{"formula": "YF3(010) with one added YF3 unit", "case": "reaction Y* + 3 F* → YF3(g) at the added Y atom (originally bonded to 6 F), 1.66 nm² cell", "xc": "rev-vdW-DF2//r²SCAN+rVV10", "remark": "not checked against measurements", "energy change on desorption of the etch product [eV]": 3.00}
{"formula": "pseudomorphic Al0.25Ga0.75N on GaN(0001)", "case": "Al atom (bonded to 3 N at 1.81 to 1.82 Å; 2.4 Å from the defect's centre; 0.8 Å into the Al0.25Ga0.75N from the interface at the N face (000-1) of GaN) at an N vacancy (charge +3; 1.6 Å into the Al0.25Ga0.75N from the interface at the N face (000-1) of GaN) in a stack", "xc": "r²SCAN ΔSCF on HSE06 geometries", "remark": "atoms' shifts narrowly missed their lab check; one small model of the interface; the alloy is an ordered stand-in; the frozen core made Al's shifts 12% off in test molecules", "Al 2p binding energy shift referenced to the average in the interior of defect-free Al0.25Ga0.75N [eV]": 1.64}
{"formula": "solid Hf(C12H24N3)2Cl2 (C12H24N3 has SMILES CC(C)N=C([N-]C(C)C)N1CCCCC1)", "case": "molecular crystal, space group P-1, 2 formula units per primitive cell, hypothetical packing copied from the Ti analogue", "xc": "PBE0-D4//rev-vdW-DF2", "remark": "the same calculation in rev-vdW-DF2 missed its lab check on differences between like compounds", "static-lattice sublimation energy [kJ/mol]": 146.8, "ΔH_subl at 298 K (est., static energy less 2RT) [kJ/mol]": 141.9, "ΔE_disp (D4 part of the static sublimation energy) [kJ/mol]": 157.1}
{"formula": "substitutional S on one Sc site 4.8 Å below the Sc-terminated ScSi(010) surface", "case": "cell axes ordered c < a < b, S displaced from the lattice site after relaxation", "xc": "rev-vdW-DF2", "remark": "this method missed its lab check on pure metals", "E_f(S_Sc) referenced to H2S(g) − H2(g) and solid Sc [eV]": 2.20}
{"formula": "an As dangling bond (backed by two Ga and one As) near the interface of Al2O3 on As-terminated GaAs(001)", "case": "1.2 Å into the GaAs from interface 1, the upper As-terminated (001) face of GaAs against Al2O3, total charge 0, reaction: As-H → bare As + H in a nearby bond", "xc": "HISS", "remark": "one path at one site in one model; the bonds that change differ from those named; an end point may not be fully relaxed; the path dips below its end; the products have a lower arrangement; not checked against measurements", "energy difference between final and initial states, E_f − E_i [eV]": 0.54}
{"formula": "decomposition of adsorbed CH2C(O)CHCCCH to adsorbed CH2C(O)CHCC and adsorbed CH on the Rh(100) surface", "xc": "RPBE//rev-vdW-DF2", "forward activation barrier from the adsorbed reactant [eV]": 0.96}
{"formula": "a-InGaZnO4 (6.9 OH/nm²)", "case": "reaction O-H* + O-TaCl4* → (O)2TaCl3* + HCl (later ligand exchange; following O-H* + TaCl5 → O-TaCl4* + HCl; the grafted Ta is bonded to one O and one OH of the surface), simulation cell of area 1.16 nm²", "xc": "rev-vdW-DF2//r²SCAN+rVV10", "remark": "not checked against measurements; one patch of a glass that a learned potential made", "reaction energy ΔE with the products at infinite separation [eV]": 0.81, "ΔE_rxn to the adsorbed products, prior to product desorption [eV]": 0.64, "desorption energy of the gaseous byproduct [eV]": 0.17}
{"formula": "fluorine-terminated rutile SnO2(110) at 9.3 F nm⁻²", "case": "reaction Sn(NH3)* + NH3(g) → Sn(NH3)2* at a top Sn atom (originally bonded to 5 O and 1 F), cell area 1.29 nm²", "xc": "RPBE//r²SCAN+rVV10", "remark": "not checked against measurements; a state may be metastable; sensitive to the slab's thickness", "ligand-uptake reaction energy [eV]": 0.99}
{"formula": "monoclinic zirconia", "sg": "P2_1/c", "case": "Mn at the Zr position (MnZr), charge 0, spin 3/2, about C1 symmetry, nucleus: Zr with 7 O at 2.04 to 2.26 Å, 3.12 Å from the atom with the most spin", "xc": "r²SCAN on HSE06 geometries", "remark": "hardly checked against measurements for such a metal; the isotropic part lacks core polarization; in a test radical the isotropic part was over 25% off the all-electron value", "b(⁹¹Zr) (axial hf coupling, A∥ = a + 2b) [MHz]": -0.70}
{"formula": "cubic gallium phosphide", "case": "vacancy–Si complex (VGa–SiGa), charge -2, Cs symmetry, local vibrational mode: the 3rd highest of 4", "xc": "r2SCAN meta-GGA", "proportion of the vibrational mode's kinetic energy localised on the silicon of the defect": 0.52, "kinetic energy fraction of the mode localized on the larger contributor of the 2 P neighbors at 2.31 Å from the defect Si": 0.19, "lower of the kinetic energy distribution (KED) fractions for the 2 phosphorus atoms 2.31 Å from the defect's silicon": 0.18, "fractional contribution to the mode kinetic energy from a P neighbour 2.23 Å away from the Si of the defect": 0.03, "angle of the mode eigenvector to a ⟨110⟩ axis at the defect's silicon atom [degrees]": 1}
{"formula": "bixbyite yttrium oxide", "case": "vacancy–Al complex (VO–AlY), q = 0, 6-fold coordinated Y site, host Y–O bond lengths 2.25–2.33 Å", "xc": "r2SCAN meta-GGA", "Bader partial charge q on one oxygen atom lying 3.4 Å from the defect center [e]": -1.48, "Bader partial charge q on one oxygen atom lying 3.5 Å from the defect center [e]": -1.48, "Bader partial charge q on one yttrium atom lying 3.6 Å from the defect center [e]": 2.20, "Bader partial charge q on one oxygen atom lying 3.6 Å from the defect center [e]": -1.48, "Bader partial charge q on one yttrium atom lying 3.7 Å from the defect center [e]": 2.21, "Bader partial charge q on one yttrium atom lying 3.8 Å from the defect center [e]": 2.20}
{"formula": "Rh atom inserted into amorphous HfAl2O5", "case": "q = +1, E_F = E_g/2 above the VBM, average of the lowest-energy sites of all cells", "xc": "PBEsol on r²SCAN geometries", "remark": "not checked against measurements; a learned potential made the glass; the glass settled further in some cells", "solution energy with respect to elemental bulk Rh [eV]": 2.47, "incorporation energy relative to an isolated Rh atom [eV]": -4.20}
{"formula": "alpha-quartz SiO2", "sg": "P3221", "case": "Ga on Si's site next to P on Si's site, charge +1, spin 1/2, about C1 symmetry, nucleus: P with 4 O at 1.50 to 1.54 Å, part of the defect, 4.32 Å from the atom with the most spin", "xc": "DD-PBE0 on HSE06 geometries", "remark": "HSE06, which gave the structure, may spread the hole too far", "∫(ρ↑ − ρ↓) dV over the atom's Voronoi cell [electrons]": 0.000}
{"formula": "fluorine-terminated anatase TiO2(101) (5.2 terminal F/nm², 5.2 bridging F/nm²)", "case": "Hf atom (bonded to 4 Cl, and to F of the surface) of intact adsorbed HfCl4, 0.86 nm⁻² coverage", "xc": "HSE06 ΔSCF on r²SCAN+rVV10 geometries", "remark": "its lab check passed, but had no case like this; its calibration, in a metal, may not carry over; less sure for a transition metal in a compound", "Hf 4f7/2 core-level binding energy (CLBE, from the surface's pre-adsorption vacuum level, aligned to one measured peak) [eV]": 22.95}
{"formula": "Ge(100)-2×1 with the dangling bond of every dimer atom saturated by one F", "case": "etch step (*Ge)2(*GeF)GeF + Cl2(g) → (*Ge)2GeClF + *GeClF (Cl2 breaking the Ge-Ge dimer bond), in-plane cell area of 1.28 nm²", "xc": "r²SCAN+rVV10", "change Δp in the outward component of the cell's electric dipole moment from the starting surface to the final state with products adsorbed [e Å]": 0.23}
{"formula": "interstitial Rh atom in phosphosilicate glass with P/Si ratio 1/8", "case": "q = +3, E_F = E_g/2 above the VBM, average of the lowest-energy sites of all cells", "xc": "HSE06 on r²SCAN geometries", "remark": "not checked against measurements; the glass is a bond-switching model", "incorporation energy relative to an isolated Rh atom [eV]": 3.83}
{"formula": "CdSe", "sg": "F-43m", "case": "(111) surface, 21.2 Å slab, relaxed in the 1×1 cell, cut between atomic planes 2.65 Å apart, with Cd outermost on one side and Se on the other, on the side cut with Se outermost, for the outermost Se atom", "xc": "r2SCAN meta-GGA", "remark": "may depend on the slab's thickness", "atomic displacement along the outward surface normal from the bulk-truncated position [Å]": 0.01, "displacement parallel to the surface from the ideal bulk site [Å]": 0.00, "Bader charge [e]": -0.65, "closest Se-Cd contact [Å]": 2.634}
{"formula": "wurtzite zinc oxide", "sg": "P6_3mc", "case": "vacancy–Sn complex (VZn–SnZn), most favourable atomic arrangement for each defect charge", "xc": "HSE06 hybrid DFT", "remark": "not checked against measurements", "biaxial strain coefficient of the formation energy, (001) plane, tensile strain positive, charge state q = 0 [meV/%]": -183, "lowest slope of formation energy vs. tensile strain among defect orientations, uniaxial stress along [100], charge 0 [meV/%]": -56, "strain sensitivity of the defect formation energy under [100] uniaxial tensile stress, signed maximum over orientations (q = 0) [meV/%]": -49}
{"formula": "dimolybdenum carbide (Mo2C)", "sg": "Pbcn", "case": "S interstitial defect (S_i), S_C plus the kicked-out C atom, p_S2 = 1 bar, competing compounds not considered", "xc": "RPBE on rescaled r²SCAN geometries", "remark": "not checked against measurements; the lowest interstitial has a host atom off its site, which may take a high barrier to reach; in the undisturbed crystal it would dissolve less, bind to vacancies more strongly and perhaps move faster", "log10 of the sulfur solubility (atoms per host atom) at 100 °C": -41.4, "log10 of the sulfur solubility (atoms per host atom) at 400 °C": -25.2, "log10 of the sulfur solubility (atoms per host atom) at 800 °C": -17.6}
{"formula": "InGaZnO4 (R3m) with Ge on 4% of the Ga sites (4.9×10²⁰ cm⁻³)", "case": "crystal with Ga and Zn in separate layers, periodic array of neutral dopants, at the undoped r2SCAN lattice, no spin-orbit coupling", "xc": "TASK on r²SCAN geometries", "remark": "the same calculation in HSE06 missed its lab check", "computed change in E_g on adding as many electrons to the undoped host in jellium [eV]": -0.011, "optical bandgap increase of the undoped host with as many excess electrons in a homogeneous neutralizing background [eV]": 0.714, "electron optical mass in the jellium-doped pure host at equal carrier density [m0]": 0.367, "unscreened plasma frequency of the undoped host with the same number of electrons in a jellium background [eV]": 1.36}
{"formula": "gaseous TaF4(NiPr2)", "case": "name: (diisopropylamido)tetrafluorotantalum", "xc": "G0W0@ωB97X-D3(BJ)//ωB97X-D3(BJ)", "remark": "not checked against measurements", "binding energy of occupied level 1, counted from the highest, with levels of like energy grouped [eV]": 9.8, "binding energy of occupied level 2, counted from the highest, with levels of like energy grouped [eV]": 12.0, "binding energy of occupied level 3, counted from the highest, with levels of like energy grouped [eV]": 12.7, "binding energy of occupied level 4, counted from the highest, with levels of like energy grouped [eV]": 13.4, "binding energy of occupied level 5, counted from the highest, with levels of like energy grouped [eV]": 13.7, "binding energy of occupied level 6, counted from the highest, with levels of like energy grouped [eV]": 13.9}
{"formula": "GaN(0001), with OH on three in four of the top Ga atoms and H2O on the rest", "case": "C atom (in C5HF6O2, which has no bond to the surface; bonded to O and 2 C; one of 2 alike) of reacted hexafluoroacetylacetone (enol) (split into C5HF6O2 (with no bond to the surface) and H (on O)), coverage 0.95 per nm²", "xc": "r²SCAN ΔSCF on r²SCAN+rVV10 geometries", "remark": "its lab check passed, but had no case like this; the slab has an unscreened polarization field; the surface is metastable, as it has a lower form; the slab's own field lowers the top's lines by roughly 0.2 eV against the substrate's; other products may be lower; less sure, as electrons probably drifted into a level that the hole pulls down", "C 1s core-level binding energy (CLBE, from the surface's pre-adsorption vacuum level, aligned to one measured peak) [eV]": 292.19}
{"formula": "amorphous TiSi2O6", "case": "one Xe atom, at one cell's bottleneck, in a ring of 3 Ti, 6 Si and 9 O atoms, centred 1.66 Å from the nearest atom of the undisturbed glass, closest contact Xe to Ti 2.81 Å", "xc": "r²SCAN on r²SCAN+rVV10 geometries", "remark": "not checked against measurements; a learned potential made the glass", "permeation barrier (highest point on the lowest-barrier path through the glass, relative to the free gas) [eV]": 2.63, "diffusion activation energy E_D (maximum along the most favourable pathway through the glass, measured from the most stable site) [eV]": 2.51}
{"formula": "F-terminated m-HfO2(-111) (18.3 F nm⁻²)", "case": "ligand transfer F* + SiH4 → H* + SiH3F, which hands H to a top Hf atom (originally bonded to 5 F and 3 O), cell area 1.31 nm²", "xc": "RPBE//r²SCAN+rVV10", "remark": "r2SCAN+rVV10 missed its lab check on barriers; the starting site has a lower form; the surface is metastable, as it has a lower form", "energy barrier from the adsorbed state [eV]": 1.11, "transition state energy with respect to the separated reactants [eV]": 1.46, "activation energy of the reverse reaction, measured from the adsorbed products [eV]": 0.04}
{"formula": "4H-silicon carbide", "case": "S–P complex (SC–PSi), most favourable atomic arrangement for each defect charge", "xc": "r2SCAN meta-GGA", "remark": "the pair may not be bound; not checked against measurements", "charge-state transition level (2+/+) referenced to the VBM [eV]": 0.99, "shift per unit pressure of the (+2/+1) defect level measured from the valence band edge, E_T − E_V [meV/GPa]": 5, "d[E_C − ε(+2/+1)]/dP [meV/GPa]": -3}
{"formula": "NO adsorbed on Ru(0001) precovered with 1.3 dmpd per nm²", "case": "1.59 nm² cell, dmpd: 2,4-dimethylpentadienyl", "xc": "r²SCAN+rVV10//rev-vdW-DF2", "remark": "the same calculation in rev-vdW-DF2 missed its lab check on clean surfaces", "adsorption energy, with more negative values meaning stronger binding [eV]": -3.05}
{"formula": "F-terminated m-ZrO2(-111) (18.0 F nm⁻²)", "case": "reaction Zr* + 4 F* + 2 HI(g) → Zr vacancy + ZrF2I2(g) + 2 HF(g) at a top Zr atom (originally bonded to 6 F; already out on the surface, 6.4 Å from its lattice site), reconstructed surface, 1.33 nm² cell", "xc": "RPBE//r²SCAN+rVV10", "remark": "r2SCAN+rVV10 missed its lab check on which materials etch; the surface has many rebuilt forms, and lower ones may exist; the surface is metastable, as it has a lower form", "energy of the overall reaction per atom removed [eV]": 1.62}
{"formula": "layered hexagonal GaN co-doped with 8.33 cat% Ca and 8.33 cat% Hf, held flat", "case": "epitaxial constraint: wurtzite-phase (0001), biaxial strain 0%, single quasirandom configuration, Ga40Ca4Hf4N48", "xc": "r2SCAN meta-GGA", "remark": "not checked against measurements", "cell parameter a [Å]": 3.270, "unit-cell parameter c [Å]": 5.055}
{"formula": "(001)-oriented monoclinic HfO2 on amorphous SiO2", "case": "Hf atom (bonded to 6 O at 2.05 to 2.39 Å; 2.0 Å from the defect's centre; 6.3 Å into the monoclinic HfO2 from the other interface) at an O vacancy (charge 0; 5.9 Å into the monoclinic HfO2 from the interface) in a stack", "xc": "r²SCAN ΔSCF on HSE06 geometries", "remark": "atoms' shifts narrowly missed their lab check; one small model of the interface; the frozen core made Hf's shifts 21% too large in test molecules", "Hf 4f core-level shift (CLS) referenced to the same atom in the defect-free cell [eV]": -0.49}
{"formula": "gas-phase dissociation LaCl3(PMe3)⁺ → LaCl3⁺ + PMe3", "xc": "ωB97M-V//ωB97X-D3(BJ)", "remark": "not checked against measurements", "dissociation energy D_0 [eV]": 3.10}
{"formula": "amorphous Si2N2O with 1.7 × 10¹⁴ NH2/cm², 3.4 × 10¹⁴ OH/cm² and 3.4 × 10¹⁴ NH/cm²", "case": "etch step (*NH)2(*O)SiF + HF(g) + NH3(g) → (*NH)2SiF2 + *OH + NH3(g) (HF breaking the Si-O back bond, with NH3 as the proton's relay), cleaving the 1.64 Å bond of the Si initially bound to F, O, N and N at 1.59, 1.64, 1.69 and 1.71 Å, respectively, 1.18 nm² slab cell", "xc": "HSE06-D3(BJ)//r²SCAN+rVV10", "remark": "one patch of a glass that a learned potential made; one site of one small amorphous model; the surface is metastable, as it has a lower form", "computed E_g of the thin slab before reaction, surface states included [eV]": 5.19, "vacuum-aligned HOMO level of the starting slab [eV]": -6.20, "vacuum-aligned LUMO level of the starting slab [eV]": -1.02}
{"formula": "diamond (carbon)", "case": "Y on a lattice site (YC), N↑ − N↓ equivalent to 0 μB at q = +1 and 1 μB at q = 0", "xc": "HISS", "remark": "the spin is unsure; may be a broken-symmetry spin state", "mass-weighted atomic displacement between the relaxed +1 and 0 charge states [amu^½ Å]": 0.32, "largest atomic displacement between the +1 and 0 charge states [Å]": 0.04}